{"compound": "tetragonal Fe₂NiB₂", "space_group": "P4/mbm", "method": "PBEsol+DMFT", "maximum long-time d-shell magnetic moment in the paramagnetic phase [μ_B]": 0.804, "largest equal-time local magnetic moment of any d shell [μ_B]": 1.885}
{"compound": "tetragonal RbKMgCl₄", "space_group": "I4mm", "system": "substitutional Bi on the Mg site (BiMg), 1 out of 5", "method": "DD-RSH-CAM", "remark": "doubtful", "calculated max. energy gap near EF [eV]": 3.849}